Calculated properties

formula; system; functional; remark; result
a-GaZnO (Ga:Zn = 1:2); "O atom (bonded to 1 Ga and 3 Zn; 3.63 Å from the defect) at interstitial H (charge -1; as a hydroxyl; nearest metals Ga at 2.4 Å, Zn at 2.5 Å, Zn at 2.5 Å, Zn at 2.7 Å and Zn at 2.7 Å)"; HSE06 on r2SCAN geometries; "such values missed their lab check; a learned potential made the glass; metals trap two of the electrons, and in HSE06 such forms are almost never as stable as charge +1; includes a lasting rearrangement of the glass"; ¹⁷O C_Q 3.56 MHz
amorphous In-Ga-Zn oxide (In:Ga:Zn = 3:2:1); "O atom (bonded to 2 In and 1 Ga; 3.50 Å from the defect) at an O vacancy (charge +2; the missing O was bonded to 1 In and 2 Ga; nearest metals In at 2.3 Å, Ga at 2.3 Å, Ga at 2.4 Å, In at 2.9 Å and In at 3.4 Å)"; r²SCAN; "such values missed their lab check; a learned potential made the glass; includes a lasting rearrangement of the glass"; "¹⁷O C_Q 4.41 MHz; EFG asymmetry parameter η 0.52"
amorphous In-Ga-Zn-O (In:Ga:Zn = 1:4:1); "O atom (neighbours Ga at 1.80 Å (which has 3 O), Ga at 1.95 Å (5 O), Zn at 1.95 Å (4 O); 2.7 Å from the defect) at an O vacancy (charge +2; the missing O was bonded to 1 In, 1 Ga and 1 Zn; nearest metals Ga at 2.4 Å, Zn at 2.6 Å, In at 2.6 Å, Ga at 2.8 Å and Ga at 2.9 Å)"; r²SCAN; "such values missed their lab check; a learned potential made the glass"; "¹⁷O C_Q 6.64 MHz; EFG asymmetry parameter η 0.48"
amorphous In-Ga-Zn oxide (In:Ga:Zn = 4:1:1); "O atom (bonded to 4 In; 2.79 Å from the defect) at an O vacancy (charge 0; the missing O was bonded to 4 In; nearest metals In at 1.6 Å, In at 1.9 Å, In at 2.0 Å, In at 2.7 Å and In at 3.6 Å)"; HSE06 on r2SCAN geometries; "such values missed their lab check; a learned potential made the glass"; ¹⁷O C_Q -2.93 MHz
amorphous In-Ga oxide (In:Ga = 1:2); "O atom (bonded to 4 In; 3.66 Å from the defect) at interstitial H (charge -1; as a hydroxyl; nearest metals In at 2.5 Å, In at 2.5 Å, Ga at 2.5 Å, Ga at 2.6 Å and In at 2.6 Å)"; LAK on r2SCAN geometries; "such values missed their lab check; a learned potential made the glass; metals trap two of the electrons, and in HSE06 such forms are almost never as stable as charge +1"; ¹⁷O C_Q 2.70 MHz
amorphous InGaZnO4; "O atom (bonded to 1 In, 1 Ga and 1 Zn; 2.86 Å from the defect) at an O vacancy with one H 2.4 Å away (charge -1; as H on metal; the missing O was bonded to 3 In and 1 Ga; the metals nearest to the vacant site are Ga at 1.4 Å, In at 1.9 Å, In at 2.1 Å, In at 2.5 Å and Ga at 3.4 Å)"; HSE06 on r2SCAN geometries; "such values missed their lab check; a learned potential made the glass; it may ionize in a larger cell; metals trap two of the electrons, and in HSE06 such forms are almost never as stable as charge +1"; ¹⁷O C_Q 5.33 MHz
a-InGaO (In:Ga = 2:1); O atom (bonded to 4 In at 2.07 to 2.31 Å), defect-free quenched configuration #5; HSE06 on r2SCAN geometries; "such values missed their lab check; a learned potential made the glass"; ¹⁷O C_Q 2.64 MHz
a-GaZnO (Ga:Zn = 5:1); O atom (bonded to 2 Ga and 1 Zn at 1.83 to 2.02 Å), defect-free quenched configuration #7; HSE06 on r2SCAN geometries; "such values missed their lab check; a learned potential made the glass"; ¹⁷O C_Q 5.52 MHz
a-GaZnO (Ga:Zn = 1:1); "O atom (bonded to 2 Ga and 1 Zn; 2.93 Å from the defect) at an O vacancy (charge 0; the missing O was bonded to 2 Ga and 1 Zn; nearest metals Ga at 1.2 Å, Ga at 1.7 Å, Zn at 2.7 Å, Ga at 3.1 Å and Zn at 3.3 Å)"; r²SCAN; "such values missed their lab check; a learned potential made the glass; the sign means little, as η is near 1"; "¹⁷O C_Q -4.56 MHz; EFG asymmetry parameter η 0.96"
amorphous In-Ga-Zn-O (In:Ga:Zn = 5:1:6); O atom (bonded to 3 In and 1 Zn at 2.04 to 2.22 Å), defect-free quenched configuration #5; r²SCAN; "such values missed their lab check; a learned potential made the glass"; "¹⁷O C_Q 2.42 MHz; EFG asymmetry parameter η 0.67"
amorphous In-Zn oxide (In:Zn = 1:2); "O atom (of a hydroxyl; neighbours Zn at 2.00 Å (which has 4 O), Zn at 2.03 Å (4 O), Zn at 2.13 Å (4 O); H at 0.970 Å; 0.97 Å from the defect) at interstitial H (charge -1; as a hydroxyl; nearest metals Zn at 2.3 Å, In at 2.4 Å, Zn at 2.5 Å, Zn at 2.6 Å and In at 3.1 Å)"; HSE06 on r2SCAN geometries; "such values missed their lab check; a learned potential made the glass; it may ionize in a larger cell; metals trap two of the electrons, and in HSE06 such forms are almost never as stable as charge +1; includes a lasting rearrangement of the glass"; "¹⁷O C_Q -6.28 MHz; EFG asymmetry parameter η 0.35"
a-InGaO (In:Ga = 1:5); "O atom (bonded to 3 Ga; 3.69 Å from the defect) at an O vacancy holding one H (charge +1; as H on metal; the missing O was bonded to 4 Ga; nearest metals Ga at 1.9 Å, Ga at 2.1 Å, Ga at 2.5 Å, Ga at 2.7 Å and Ga at 3.0 Å)"; r²SCAN; "such values missed their lab check; a learned potential made the glass; the structure isn't a minimum in HSE06; includes a lasting rearrangement of the glass"; "¹⁷O C_Q 4.24 MHz; EFG asymmetry parameter η 0.49"
a-InZnO (In:Zn = 5:1); O atom (bonded to 4 In at 2.19 to 2.34 Å), defect-free quenched configuration #4; r²SCAN; "such values missed their lab check; a learned potential made the glass"; "¹⁷O C_Q 2.07 MHz; EFG asymmetry parameter η 0.81"
amorphous-phase In2O3; "O atom (bonded to 4 In; 2.84 Å from the defect) at interstitial H (charge -1; as a hydroxyl; nearest metals In at 2.5 Å, In at 2.6 Å, In at 2.7 Å, In at 2.8 Å and In at 2.9 Å)"; LAK on r2SCAN geometries; "such values missed their lab check; a learned potential made the glass; it may ionize in a larger cell; metals trap two of the electrons, and in HSE06 such forms are almost never as stable as charge +1; includes a lasting rearrangement of the glass"; ¹⁷O C_Q -2.90 MHz
a-InGaO (In:Ga = 3:1); O atom (bonded to 3 In and 1 Ga at 1.93 to 2.29 Å), defect-free quenched configuration #5; r²SCAN; "such values missed their lab check; a learned potential made the glass"; "¹⁷O C_Q 1.76 MHz; EFG asymmetry parameter η 0.27"
amorphous In-Zn oxide (In:Zn = 2:1); O atom (bonded to 2 In and 2 Zn at 1.90 to 2.25 Å), defect-free, quenched sample 7; HSE06 on r2SCAN geometries; "such values missed their lab check; a learned potential made the glass"; ¹⁷O C_Q 1.85 MHz
amorphous In-Ga-Zn-O (In:Ga:Zn = 1:3:6); "O atom (neighbours Ga at 1.90 Å (which has 5 O), Zn at 1.95 Å (4 O), In at 2.13 Å (5 O), Zn at 2.48 Å (4 O); 2.6 Å from the defect) at an O vacancy holding two H (charge 0; as two H on metals; the missing O was bonded to 3 In and 1 Zn; nearest metals Zn at 2.3 Å, In at 2.3 Å, In at 2.4 Å, In at 2.5 Å and In at 3.0 Å)"; LAK on r2SCAN geometries; "such values missed their lab check; a learned potential made the glass"; "¹⁷O C_Q 2.87 MHz; EFG asymmetry parameter η 0.19"
amorphous In-Ga-Zn oxide (In:Ga:Zn = 3:1:1); "O atom (bonded to 3 In; 3.61 Å from the defect) at interstitial H (charge +1; as a hydroxyl; nearest metals In at 2.6 Å, Ga at 2.7 Å, In at 2.7 Å, In at 2.9 Å and In at 3.0 Å)"; LAK on r2SCAN geometries; "such values missed their lab check; a learned potential made the glass"; ¹⁷O C_Q 5.13 MHz
amorphous In-Ga-Zn oxide (In:Ga:Zn = 2:3:1); "O atom (bonded to 1 In and 2 Ga; 2.71 Å from the defect) at interstitial H (charge +1; as a hydroxyl; nearest metals Ga at 2.4 Å, Ga at 2.6 Å, In at 2.7 Å, Ga at 2.8 Å and Ga at 3.0 Å)"; r²SCAN; "such values missed their lab check; a learned potential made the glass"; "¹⁷O C_Q 4.03 MHz; EFG asymmetry parameter η 0.54"
a-GaZnO (Ga:Zn = 1:5); O atom (bonded to 1 Ga and 3 Zn at 1.95 to 2.02 Å), defect-free quenched configuration #3; r²SCAN; "such values missed their lab check; a learned potential made the glass"; "¹⁷O C_Q -1.43 MHz; EFG asymmetry parameter η 0.53"
amorphous In-Ga-Zn oxide (In:Ga:Zn = 1:1:2); "O atom (bonded to 2 Ga and 1 Zn; 3.58 Å from the defect) at interstitial H (charge -1; as H on metal; nearest metals Ga at 1.7 Å, In at 1.9 Å, Zn at 2.8 Å, Zn at 2.9 Å and Zn at 3.2 Å)"; LAK on r2SCAN geometries; "such values missed their lab check; a learned potential made the glass; usually not the lowest form at this charge"; ¹⁷O C_Q 5.24 MHz
amorphous In-Ga-Zn oxide (In:Ga:Zn = 10:1:1); "O atom (bonded to 1 In and 2 Ga; 2.76 Å from the defect) at an O vacancy holding one H (charge +1; as H on metal; the missing O was bonded to 2 Ga and 1 Zn; nearest metals Ga at 1.8 Å, Zn at 1.9 Å, Ga at 2.8 Å, Ga at 3.2 Å and In at 3.5 Å)"; r²SCAN; "such values missed their lab check; a learned potential made the glass"; "¹⁷O C_Q 6.40 MHz; EFG asymmetry parameter η 0.09"
amorphous In-Ga-Zn-O (In:Ga:Zn = 5:1:3); "O atom (bonded to 3 In and 1 Zn; 3.27 Å from the defect) at interstitial H (charge -1; as a hydroxyl; nearest metals In at 2.3 Å, Zn at 2.5 Å, In at 2.5 Å, In at 2.7 Å and Zn at 3.0 Å)"; HSE06 on r2SCAN geometries; "such values missed their lab check; a learned potential made the glass; metals trap two of the electrons, and in HSE06 such forms are almost never as stable as charge +1; includes a lasting rearrangement of the glass"; ¹⁷O C_Q -0.87 MHz
a-GaZnO (Ga:Zn = 2:1); "O atom (bonded to 2 Ga and 1 Zn; 3.13 Å from the defect) at interstitial H (charge +1; as a hydroxyl; nearest metals Ga at 2.3 Å, Zn at 2.6 Å, Zn at 2.6 Å, Ga at 3.1 Å and Zn at 3.1 Å)"; r²SCAN; "such values missed their lab check; a learned potential made the glass"; "¹⁷O C_Q 3.70 MHz; EFG asymmetry parameter η 0.84"